formula, space group, case, theory, remark, result
Ca3AgIn2, P4/mmm, "(110) surface, 5.2 Å film", DFT-PBEsol, -, work function 2.97 eV
MoGaO3, "C2/c, #15", -, DFT-PBEsol, not the ground state, computed band gap 0.00 eV
Cs2NaScH6, "Fm-3m, #225", "(110)-oriented surface, 12.5 Å film", DFT-HSE06, -, ionization energy 5.59 eV
strontium zincate (SrZnO2), "Pnma, #62", "(010)-oriented surface, 6.6 Å film", DFT-r2SCAN, -, surface energy 1.08 J/m2
TiMo3C2N2, "P-6m2, #187", "neutral Mo vacancy defect (v_Mo) (next to 3 C and 3 N), 32-atom cell", rMS-RPBEl, -, density of states within about 0.4 eV of the Fermi level 0.400 states/eV per atom
chromium oxytrifluoride (CrOF3), "P41, #76", "neutral F vacancy defect (v_F) (site 2 of 3), 40-atom cell", DFT-r2SCAN, -, net spin moment of the cell 9 μB
FeSbSe, "P21/c, #14", -, WC, doubtful: it includes the strain energy of another functional's geometry, formation energy -0.36 eV/atom
ordered ZnS0.5Se0.5, "Pmc21, #26", "substitutional Cu impurity at the Zn site (Cu_Zn) (site 3 of 4), 1 in 16", DFT-r2SCAN, -, lattice constant a 3.868 Å; lattice constant b 6.774 Å; lattice constant c 12.80 Å; mean distance from the doped site to its 4 nearest neighbours 2.363 Å; change in volume per atom -0.758 %
CuHfP2, P4/nmm, -, r²SCAN+SOC, -, volume 14.8 Å³/atom
nickel(II) perrhenate (NiRe2O8), "P-3m1, #164", "neutral O vacancy defect (v_O) (1-fold site), 33-atom cell", DFT-HSE06, -, computed widest gap near the Fermi level 3.314 eV; computed gap between filled and empty levels 3.314 eV; net spin moment of the cell 6 μB; largest spin moment on one atom 1.759 μB
EuCdPb, "P63mc, #186", "(11-20)-oriented surface, 5.0 Å film", DFT-PBEsol, -, net magnetic moment 2.34 μB/atom
CoAgAl2, "P-3m1, #164", "(11-20)-oriented surface, 8.5 Å film", EAM (force field), -, surface energy 1.24 J/m2